First-principles data

r²SCAN+rVV10 run on hydroxylated monoclinic HfO2(001), with 7.6 bridging OH per nm², after adsorbing 0.9 HF per nm², 1.05 nm² cell (remark: from a provisional projection) finished: ICOHP_avg,before of retained O–Hf back bonds for surface O that ends up bonded to 1 added H = -6.67 eV, avg. ICOHP (O–Hf back bonds, intact), after modification, surface O bound to 1 added H = -3.68 eV
LAK on r²SCAN geometries run on amorphous mixed oxide of indium, gallium and zinc in the atomic proportions 2:1:1, In atom (bonded to 4 O; 3.77 Å from the defect) at an O vacancy (charge 0; the missing O was bonded to 2 In, 1 Ga and 1 Zn; nearest metals Zn at 1.4 Å, In at 2.3 Å, In at 2.4 Å, Ga at 2.4 Å and Zn at 3.5 Å) (remark: such values missed their lab check, which had only other elements; a learned potential made the glass; it may ionize in a larger cell) finished: ¹¹⁵In C_Q = -217 MHz
r²SCAN run on dititanium nitride in P4₂/mnm, tetragonal, aluminum diffusion by exchange with a vacancy, substituting for Ti, as a complex with a vacant Ti site finished: transition-state aluminum magnetic moment = 0.0 Bohr magnetons, transition-state relaxation volume = -3.8 Å^3, shortest Al–N separation in the transition-state geometry = 2.01 Å
optB88-vdW//rev-vdW-DF2 run on reaction Al(CH3CH(CH2)CH3)I* → Al(CH3CH(CH2)CH3)* + I* on Al-terminated θ-CuAl2(001) (remark: this method puts whole depositions too far uphill) finished: surface reaction energy ΔE, each adsorbate in its own cell = 0.33 eV